Task: estimate the SevenNet-0+D3(BJ) (machine-learned potential) result for BaSrHfZrO6 (P42/mmc).
Answer: total-energy difference E − E(ordered P4/nmm) 1.746 meV/atom

Task: estimate the PBE result for SiGe3N4O2 (P1) (remark: without LO-TO splitting).
Answer: highest optical phonon frequency at Γ 955 cm-1

Q: What does HSE06@PBE give for an ultrathin sheet of MoWSe4 (under an in-plane biaxial strain of +1.2%) (remark: doubtful: the step to a band edge, which was taken from another method's bands, may not hold here)?
A: The calculated direct gap Eg,dir is 2.013 eV.

Task: estimate the MACE-MPA-0 (machine-learned potential) result for MoW6 (R-3, No. 148) (+3% equibiaxial strain in (0001)).
Answer: volume 16.5 Å³ per atom

Q: What does MACE-MPA-0 (machine-learned potential) give for BiInCo4 (P-6m2, No. 187) (remark: without LO-TO splitting)?
A: The highest optical phonon frequency at Γ is 230 cm-1.

Q: What does r²SCAN0 give for SnGeSi6 (Cm, No. 8) (ordered Cm structure with 67% unlike-atom pairs)?
A: The calculated energy gap is 1.57 eV.

Task: estimate the SevenNet-0 (machine-learned potential) result for GaInY2O6 (P-6m2, No. 187) (+0.5% equibiaxial strain in (10-10)).
Answer: volume 13.8 Å³ per atom

Task: estimate the PBE result for Sn2GeSiS8 (Cmm2, No. 35) (remark: doubtful: it includes the strain energy of another functional's geometry).
Answer: formation energy -0.07 eV/atom

Q: What does PBE+D3(BJ) give for BiAsPI (P3m1)?
A: The D(E) averaged from about 0.4 eV below to about 0.4 eV above EF is 0.374 states/eV per atom.

Q: What does PBEsol give for Fe3Ni3O8 (Imm2) (remark: doubtful)?
A: The longest center-to-vertex distance in the O coordination polyhedron is 1.989 angstrom.

Q: What does LDA give for cinnabar-type cadmium(II) telluride (P3_221, No. 154)?
A: The C44 is 13.92 GPa, the Voigt-Reuss-Hill Poisson ratio ν_VRH is 0.218, the vL (polycrystal) is 2.518 km/s, the vt (polycrystal) is 1.512 km/s and the Debye temperature from elastic wave velocities is 164.0 K.
Measurements on CdTe (phase not stated) find a Debye temperature of 158 K (bulk value). Measurements on CdTe (zincblende, F-43m) find a Poisson's ratio of 0.41, a longitudinal speed of sound of 3.4 km/s (300 K) and a transverse speed of sound of 1.7 km/s (300 K).

Q: What does MACE-MPA-0 (machine-learned potential) give for Al3GaN4 (R-3m, No. 166) (+1.5% equibiaxial strain in (11-20))?
A: The volume is 8.9 Å³ per atom.

Q: What does HSE06@PBE give for Mo4SSe6Te (Pm, No. 6)?
A: The calculated direct gap Eg,dir is 1.414 eV.

Q: What does PBE give for SnTi2Pb3O9 (Cm, No. 8) (+0.75% equibiaxial strain in (001))?
A: The orientationally averaged effective hole mass (harmonic average) is 0.696 m_0, the strain energy Es is 0.587 meV/atom and the mean in-plane normal stress in the tension-positive convention is 1.137 GPa.

Task: estimate the PET-OMAD-S (machine-learned potential) result for GeSi3 (P-4m2, No. 115).
Answer: compression modulus 82 GPa

Q: What does PET-OMat-S (machine-learned potential) give for WVN2 (P63/mmc)?
A: The formation energy is -0.76 eV/atom.